{"compound": "hydroxylated monoclinic HfO2(-111) slab with a terminal OH density of 2.3 nm⁻² and a bridging OH density of 2.3 nm⁻²", "system": "HfCl4 adsorbed on a full inhibitor layer of (dimethylamino)trimethylsilane (bound by SiMe3(NMe2) + H* → SiC3H9* + C2H7N; 3.1 per nm²), 1.31 nm² periodic slab, gas held at 10 Pa", "method": "transition-state theory on rev-vdW-DF2//r²SCAN+rVV10", "remark": "not checked against measurements; with estimated vibrations", "log10 of the equilibrium fractional coverage by the intact molecule, ignoring reactions (250 °C)": -10.7}
{"compound": "bare tungsten(110)", "system": "reaction HfCp(NMe2)3 → C11H22HfN3* + H* (by C-H scission; HfCp(NMe2)3 = (cyclopentadienyl)tris(dimethylamido)hafnium) at a full inhibitor layer of aniline (bound by aniline → C6H6N* + ½ H2; 2.7 per nm²), less one molecule per cell,, surface cell area 1.48 nm²", "method": "r²SCAN+rVV10", "remark": "not checked against measurements", "reaction energy (from the separated reactants to the adsorbed products) [eV]": -2.22}
{"compound": "bare Ru(0001)", "system": "reaction TiBr4 → TiBr3* + Br* at a full inhibitor layer of (dimethylamino)trimethylsilane (bound by SiMe3(NMe2) → SiC5H14N* + ½ H2; 1.9 per nm²), 1.57 nm² cell", "method": "r²SCAN+rVV10", "remark": "the inhibitors move aside, over an unknown barrier", "reacting Ti-Br distance at the transition state [Å]": 3.02, "reacting Ti-Ru distance at the transition state [Å]": 3.30, "reacting Br-Ru distance at the transition state [Å]": 2.70}
{"compound": "bare TiN(100)", "system": "reaction C2H3O2* + H2 → AcOH + H* at a full inhibitor layer of acetic acid (bound by AcOH → C2H3O2* + ½ H2; 5.6 per nm²), 1.78 nm² cell, gas at 10 Pa", "method": "transition-state theory on rev-vdW-DF2//r²SCAN+rVV10", "remark": "r2SCAN+rVV10 missed its lab check on layers' densities and losses", "Arrhenius activation energy of desorption of the gaseous product (250 °C) [eV]": 1.66, "log10 of the rate constant of desorption of the gaseous product in s⁻¹ (250 °C)": 1.9}
{"compound": "amorphous SiO2 with 4.1 OH/nm²", "system": "tricarbonyl(trimethylenemethane)ruthenium adsorbed on a full inhibitor layer of 1,3-diisopropylimidazol-2-ylidene (bound by IiPr + H* → C9H17N2*; 0.7 per nm²), surface cell area 1.45 nm²", "method": "r²SCAN+rVV10", "remark": "one patch of a glass that a learned potential made; the slab has a lower form", "shortest distance from the molecule's O to the surface's H [Å]": 2.38, "height of the precursor's Ru above the undisturbed layer's top heavy atom [Å]": 0.3, "net Bader charge of the adsorbed molecule [e]": 0.00}
{"compound": "bare copper(110)", "system": "reaction [C6H5N]H* + Hf(NMe2)4 → [C6H5N]Hf(NMe2)3* + HNMe2 (Hf(NMe2)4 = tetrakis(dimethylamido)hafnium) at a full inhibitor layer of aniline (bound by aniline → C6H6N* + ½ H2; 3.7 per nm²), 1.08 nm² periodic slab, gas held at 10 Pa", "method": "transition-state theory on optB88-vdW//r²SCAN+rVV10", "remark": "not checked against measurements; a lower path may exist; an unconfirmed saddle; the separated products may be too high; with estimated vibrations", "log10 of the net rate per site in s⁻¹, ignoring competing reactions (150 °C)": -17.1, "log10 of the net rate per site in s⁻¹, ignoring competing reactions (250 °C)": -14.8, "log10 of the net rate per site in s⁻¹, ignoring competing reactions (350 °C)": -13.3}